We ran r2SCAN meta-GGA on Sr2RhPd3Ge4 (P-4m2) and found that its reflectance (450 nm) is 48 %, its reflectance (550 nm) is 60 %, its reflectance (633 nm) is 65 % and its reflectance (650 nm) is 66 %.

We ran r2SCAN meta-GGA on GaMgSr$_{3}$ (Cmcm) and found that its mean interband ε2 from 800 to 2500 nm is 36.

We ran r2SCAN meta-GGA on TiCuLaBaO$_{6}$ (Pmma) and found that its shear modulus is 109 GPa, its Young's modulus is 272 GPa, its Poisson ratio is 0.25, its density is 6.65 g/cm³, its hydrostatic bulk modulus is 183 GPa and its universal anisotropy index is 0.01.

When ZrRhSn (P-62m) is calculated with r2SCAN meta-GGA, the formation energy is -0.82 eV per atom.

When NpAcK$_{2}$Se$_{4}$ (P2/m) is calculated with r2SCAN+rVV10, the theoretical least direct gap is 1.14 eV and the theoretical band gap with spin-orbit coupling is 1.03 eV.

We ran r2SCAN meta-GGA on AgNi$_{3}$Sr$_{2}$Sb$_{4}$ (P$\bar{4}$m2) and found that its reflectance (450 nm) is 37 %, its reflectance (550 nm) is 29 %, its reflectance (633 nm) is 41 % and its reflectance (650 nm) is 45 %.

We ran HSE06 hybrid DFT on Cd$_{2}$AgTlF$_{8}$ (Pmmm) and found that its theoretical band gap is 0.88 eV.

We ran r2SCAN meta-GGA on Y10Si6B (P-31m) and found that its electrons per atom (filled shells, Y 4d) is 2.0, its band centre from the Fermi level (filled shells, Y 4d) is -2.00 eV, its electrons per atom (filled shells, Si 3p) is 3.2, its band centre from the Fermi level (filled shells, Si 3p) is -1.99 eV, its electrons per atom (filled shells, B 2p) is 2.5 and its band centre from the Fermi level (filled shells, B 2p) is -1.08 eV.

When PtRuScY (P4mm) is calculated with r2SCAN meta-GGA, the formation energy is -0.92 eV per atom.

We ran r2SCAN+U on Cr$_{2}$NbV$_{3}$P$_{6}$O$_{24}$ (P1) and found that its energy above hull is 43 meV/atom and its density is 3.40 g/cm³.

When K$_{2}$HfO$_{6}$H$_{6}$ (R$\bar{3}$) is calculated with r2SCAN+rVV10, the energy above hull is 6 meV/atom, the cohesive energy is 4.48 eV/atom, the density is 3.80 g/cm³ and the formation energy with spin-orbit coupling is -1.836 eV/atom.

We ran r2SCAN meta-GGA on YNiRh2Si2 (Imma) and found that its electrons per atom (filled shells, Si 3p) is 2.8 and its band centre from the Fermi level (filled shells, Si 3p) is -4.52 eV.